Ga7Ru(BF4)8 (P1) by r2SCAN0 (remark: the magnetic order is undecided) -> net moment 0.06 μB/atom
Na2Pb3S4 (sodium lead sulfide) (R-3m), (0001) surface by r2SCAN+rVV10 -> semilocal ionisation energy 2.74 eV, semilocal electron affinity 1.53 eV
rock-salt ZnS (Fm-3m), (311) surface by r²SCAN (remark: perhaps lowered by a distortion) -> surface energy 0.67 J/m2
Cu2GeTeS2 (112) surface (Imm2) by r²SCAN (remark: may be polar) -> surface energy 0.43 J/m2
Y6IrO12 (yttrium iridium oxide) (R-3) by r²SCAN -> volume 13.5 Å³/atom
Co15GeB16 (Cm) by r²SCAN -> shear modulus 137 GPa, Young's modulus 357 GPa
Gd3CuO6 (gadolinium copper oxide) (P-1) by r2SCAN+U+rVV10 -> bulk modulus 138 GPa
Ca-Mg-Sn compound Ca3Mg4Sn4 (Immm) by r2SCAN+rVV10 -> elongation of the equilibrium shape 1, flatness of the equilibrium shape 1.132, share of the equilibrium shape on its main form of face 22 %, mean surface energy of the equilibrium shape 0.83 J/m², formation energy of a 5 nm particle -0.400 eV per atom, sphericity of the equilibrium shape 0.95